First-principles data

WC-type TaN(11-20), 4.4 Å film | DFT (PBE) | work function 4.17 eV; vs measured: TaN (phase not stated): work function 4.3 eV (film, approximate, gate metal)
In3GaAs4 (R3m), Zn substituting for In (site 3 of 3), 16.7% Zn | DFT (r2SCAN) | computed gap between filled and empty levels 0.000 eV
ordered ZrVGe0.5Si0.5 (P4mm) | DFT (PBEsol) | lattice constant a 3.666 Å | lattice constant c 7.223 Å
ZrSeTe (R3m), 2D form, 1 layer | rSCAN (remark: doubtful) | ionization energy 5.80 eV